When the (11-20) surface of Pd2Ga2Al (space group P-3m1) (8.4 Å film) is calculated with r²SCAN+rVV10, the surface energy is 1.47 J/m^2.

When a neutral O-site vacancy (V_O) (next to 1 Pt and 2 Sn) in a sheet of SnPtO4 (supercell size: 36 atoms) is calculated with HSEsol (remark: doubtful), the conduction band minimum below the vacuum level is 5.07 eV.

When KOsOBr4 (space group C2/m) is calculated with r²SCAN+rVV10, the atomic volume is 25.3 Å3/atom.

We ran optB88-vdW on a neutral Te-site vacancy (V_Te) (site 1 of 2) in RhPd3Te6 (space group R3) (supercell size: 30 atoms) and found that its density of states within about 0.4 eV of the Fermi energy is 0.570 states/eV per atom.